Calculated properties

Q: What does scalar-relativistic r²SCAN give for an isolated pair of neutral Al and Sc atoms (lowest electronic state found, classical scattering by the repulsive part of the potential, Al striking Sc at rest, by laboratory energy) (remark: not checked against measurements)?
A: The nuclear stopping cross-section εn at an incident energy of 160 eV is 243 eV Å², the nuclear stopping cross-section εn at an incident energy of 480 eV is 393 eV Å², the nuclear stopping cross-section εn at an incident energy of 1600 eV is 570 eV Å² and the nuclear stopping cross-section εn at an incident energy of 4801 eV is 749 eV Å².

Q: What does HSE06 on r²SCAN geometries give for an O atom (bonded to 1 In and 2 Ga; 3.19 Å from the defect) at an O vacancy (charge 0; the missing O was bonded to 1 In and 2 Ga; nearest metals Ga at 1.4 Å, Ga at 1.7 Å, In at 2.3 Å, Ga at 3.5 Å and Zn at 3.6 Å) in amorphous In-Ga-Zn oxide (In:Ga:Zn = 2:3:1) (remark: such values missed their lab check; a learned potential made the glass)?
A: The ¹⁷O quadrupole coupling constant (C_Q) is 6.22 MHz.

Task: estimate the r²SCAN-D4//ωB97X-D3(BJ) result for gaseous butyrolactone (name: γ-butyrolactone).
Answer: IE_ad 9.66 eV

Q: What does r²SCAN+rVV10 give for adsorbed CH₄ on amorphous Al₂O₃ at an OH coverage of 7.2 groups per nm² (non-dissociative adsorption, θ = 0.90 nm⁻²) (remark: one small patch, and a learned potential made the glass; the surface is metastable, as it has a lower form)?
A: The adsorption-induced deformation energy of the surface is 0.00 eV, the adsorbate strain energy (distortion/interaction analysis) is 0.00 eV, the interaction energy (E_int) of the distorted fragments, adsorbate and surface is -0.22 eV, the nonlocal dispersion contribution to the adsorption energy is -0.12 eV, the adsorption ΔZPE is 0.03 eV and the maximum harmonic frequency of the adsorbate is 3139 1/cm.

Task: estimate the RPBE//r²SCAN+rVV10 result for dichlorobis(cyclopentadienyl)hafnium adsorbed on TiN(100) (clean surface) (1.16 nm² supercell) (remark: not checked against measurements).
Answer: adsorption energy of the intact molecule, negative when bound 0.22 eV

Task: estimate the harmonic transition-state theory on r²SCAN+rVV10//rev-vdW-DF2 result for the reaction Ti(CH3CH(CH3)O)3* → Ti(CH3CH(CH3)O)2* + CH3CH(CH3)O* on Al-terminated γ-TiAl(110) (remark: the same calculation in rev-vdW-DF2 missed its lab check on barriers; the energy of spin polarization is rev-vdW-DF2's; the program warned about an electronic state; the slab's lower magnetic state isn't used).
Answer: log10 k_fwd (s⁻¹) at 200 °C 1.0, log10 k_fwd (s⁻¹) at 300 °C 3.0, log10 k_fwd (s⁻¹) at 400 °C 4.3 and common logarithm of the rate constant of the back reaction in s⁻¹ per site, at 300 °C and unit coverages 7.7

Q: What does r²SCAN+rVV10 give for wurtzite Al₀.₆₇Sc₀.₃₃N with Mg on 18.8% of the cation sites and compensating vacancies on 6.25% of the N sites (fully relaxed, single Al₂₃Sc₁₆Mg₉N₄₅ SQS)?
A: The average Born effective charge of N perpendicular to the c axis is -2.71 e and the mean c-axis Born effective charge of N is -2.87 e.

Task: estimate the harmonic transition-state theory on RPBE//rev-vdW-DF2 result for HCHO* → HCO* + H* on Ir(111) precovered with 3.9 CH/nm² (surface cell area 1.03 nm²) (remark: the saddle is mainly another motion than the bond's breaking).
Answer: log10 k_fwd (s⁻¹) at 200 °C 11.2, log10 k_fwd (s⁻¹) at 300 °C 11.4, log10 k_fwd (s⁻¹) at 400 °C 11.6 and common logarithm of the rate constant of the back reaction in s⁻¹ per site, at 300 °C and unit coverages 5.3

Q: What does transition-state theory on rev-vdW-DF2//r²SCAN+rVV10 give for the etch step (*O)2Si(OH)2 + HF(g) → (*O)2SiF(OH) + H2O(g) (HF replacing OH) on a-SiO₂, surface OH number density = 4.1 per nm² (at one SiO₄ unit with initial-state Si–O distances of 1.60, 1.63, 1.64 and 1.64 Å, lateral cell area 1.45 nm²) (remark: r2SCAN+rVV10 missed its lab check on barriers; one patch of a glass that a learned potential made; one site of one small amorphous model; the surface is metastable, as it has a lower form)?
A: The lg(r/s⁻¹) per free surface site at 25 °C, starting from the gas at a pressure of 1 Torr is -1.9, the lg(r/s⁻¹) per free surface site at 250 °C, starting from the gas at a pressure of 1 Torr is -0.2, the lg(r/s⁻¹) per free surface site at 600 °C, starting from the gas at a pressure of 1 Torr is 0.8, the log10 k (k in s⁻¹) at 25 °C, starting from the adsorbed state is -1.1, the log10 k (k in s⁻¹) at 250 °C, starting from the adsorbed state is 4.4 and the log10 k (k in s⁻¹) at 600 °C, starting from the adsorbed state is 7.3.

Task: estimate the rev-vdW-DF2 result for the band of the bend of GeH bonded to Ge and two Si (4 modes per cell) on Si0.5Ge0.5(100), with OH on each dimer's Si and H on its Ge, on alternate sides of the row (1.2 nm² cell) (remark: not checked against measurements; one random arrangement of the alloy).
Answer: IR intensity per cell with the field normal to the surface 2.7 km/mol

Task: estimate the DFT (LDA) result for polar o-HfO₂ with 3.12% of the cations replaced by Mg and 1.56% of the O sites left vacant as compensation (zero stress, single Hf₃₁MgO₆₃ SQS, lowest-energy unconstrained switching path found, 32 f.u. reversed) (remark: not checked against measurements).
Answer: energy barrier for polarization reversal 53.1 meV per formula unit

Q: What does HSE06 (relaxed in HSE06) give for interstitial molecular O₂ in amorphous indium zinc oxide (In:Zn = 1:5) (at a site beside a void where it rests at charge 0 as a triplet O2 molecule, with O bonded to In at 2.62 Å, and O bonded to Zn at 2.44 Å) (remark: a learned potential made the glass; not checked against measurements, and a related check on crystals missed; one site in one model; includes a lasting rearrangement of the glass)?
A: The correlation energy U is 0.99 eV.

Task: estimate the RPBE + defect scattering theory result for an aluminum monovacancy in cubic Al₂Lu (space group Fd-3m, #227) (remark: not checked against measurements).
Answer: dilute-limit defect resistivity per at.% 23.3 μΩ cm per at.%

Q: What does r²SCAN+rVV10 with HSE06 band edges give for boron at a substitutional site in trigonal Te (remark: a further charge may be stable; a charge may not be stable; this method missed its lab check)?
A: The most positive stable charge is -1 e and the lowest stable net charge is -3 e.

Q: What does PBE0-D3(BJ) give for gaseous ZnMe(OMe)?
A: The interatomic distance between the central zinc atom and the carbon atom of the ligand is 1.904 Å, the interatomic distance between the central zinc atom and the oxygen atom of the ligand is 1.765 Å, the q(Zn) of the central atom, IAO is 1.28 e and the q_Bader(Zn), central atom is 0.99 e.

Q: What does harmonic transition-state theory on optB88-vdW//rev-vdW-DF2 give for the reaction AlCl* → Al* + Cl* on Al/Ir-terminated IrAl(110) (remark: the same calculation in rev-vdW-DF2 missed its lab check on barriers)?
A: The log10 k_fwd (s⁻¹) at 200 °C is 0.0, the log10 k_fwd (s⁻¹) at 300 °C is 2.1, the log10 k_fwd (s⁻¹) at 400 °C is 3.6, the common logarithm of the rate constant of the back reaction in s⁻¹ per site, at 300 °C and unit coverages is 11.7 and the log10 of the reactive sticking coefficient at 300 °C is 0.0.

Task: estimate the r²SCAN+rVV10 result for hexafluorobutadiene adsorbed on bare Rh(111) (non-dissociative adsorption, θ = 1.01 nm⁻²).
Answer: adsorption-induced deformation energy of the surface 0.17 eV, adsorbate strain energy (distortion/interaction analysis) 6.65 eV, interaction energy (E_int) of the distorted fragments, adsorbate and surface -10.14 eV and nonlocal dispersion contribution to the adsorption energy -0.73 eV

Q: What does r²SCAN+rVV10 give for a free-standing (011) film of 8 cation layers cut from polar orthorhombic (Pca21) HfO2 (polar axis c, with 1 H2O taken up on each face per 37 Å² cell) (remark: not checked against measurements)?
A: The effective CN in cation plane 1, counted from the surface toward which the polarization points is 5.8, the effective CN in cation plane 2, counted from the surface toward which the polarization points is 6.9, the effective CN in cation plane 3, counted from the surface toward which the polarization points is 6.4, the effective CN in cation plane 4, counted from the surface toward which the polarization points is 6.5, the effective CN in cation plane 5, counted from the surface toward which the polarization points is 6.4 and the effective CN in cation plane 6, counted from the surface toward which the polarization points is 6.6.

Task: estimate the LC-ωPBE-D3(BJ)/SMD//B3LYP-D4 result for the transformation of HF plus SiH₂(OH)(OSiH₃) into SiH₂F(OH) plus SiH₃(OH) under aqueous conditions (1 mol dm⁻³ in pure water, undissociated forms, no explicit solvent) (remark: checked against only a few measurements; the continuum hydrates HF too weakly).
Answer: ΔG of reaction (25 °C) -26.2 kJ/mol

Q: What does DFT-PBEsol give for zinc-doped wurtzite BeO (33.3% of cation sites) (fully relaxed, single Be₃₂Zn₁₆O₄₈ SQS, single domain) (remark: not checked against measurements)?
A: The piezoelectric tensor component e33 is 0.67 C m⁻², the piezoelectric tensor component e31 is -0.39 C m⁻², the piezoelectric tensor component e15 is -0.25 C m⁻² and the e31,f is -0.61 C m⁻².

Q: What does DFT (r2SCAN) give for O_i in a-Ga₂O₃ (at a site where it rests at charge 0 as a peroxide ion, with O bonded to Ga at 2.14 Å, Ga at 2.16 Å, and O bonded to Ga at 1.84 Å, Fermi level at the conduction band minimum, against ½O2) (remark: a learned potential made the glass; not checked against measurements, and a related check on crystals missed; one site in one model)?
A: The E_form, charge state 0 is 0.37 eV and the E_form, charge state -2 is -2.56 eV.

Q: What does transition-state theory on ωB97M-V//r²SCAN+rVV10 give for the etch step (*Si)Si(OH)3 + H2O(g) → *SiH + Si(OH)4(g) (H2O breaking the last Si-Si back bond) on Si(111) with one H bonded to every outermost Si atom (1.15 nm² surface cell) (remark: r2SCAN+rVV10 missed its lab check on barriers; the reference surface relaxed to a lower form)?
A: The lg(r/s⁻¹) per free surface site at 25 °C, starting from the gas at a pressure of 1 Torr is -15.3, the lg(r/s⁻¹) per free surface site at 250 °C, starting from the gas at a pressure of 1 Torr is -8.0, the lg(r/s⁻¹) per free surface site at 600 °C, starting from the gas at a pressure of 1 Torr is -4.0, the log10 k (k in s⁻¹) at 25 °C, starting from the adsorbed state is -11.5, the log10 k (k in s⁻¹) at 250 °C, starting from the adsorbed state is -1.3 and the log10 k (k in s⁻¹) at 600 °C, starting from the adsorbed state is 4.1.

Q: What does optB88-vdW//rev-vdW-DF2 give for HfI2 adsorbed on Si-terminated HfSi(210) (axes b < c < a) (remark: the same calculation in rev-vdW-DF2 missed its lab check)?
A: The formation energy, ΔE_form, using solid Hf, HI gas and H₂ gas as references is -4.25 eV.

Task: estimate the PBEsol on r²SCAN geometries result for silver diffusion via vacancies in trigonal W₂C (space group P-31m, #162) (W sublattice, paired with V_W, rich limits at the elemental references or the onset of spontaneous vacancy formation, other compounds not considered) (remark: the same calculation in r2SCAN missed its lab check; diffusion in real samples may be far faster).
Answer: diffusion activation energy at the equilibrium vacancy concentration under W-rich conditions 4.73 eV and diffusion activation energy at the equilibrium vacancy concentration under C-rich conditions 4.63 eV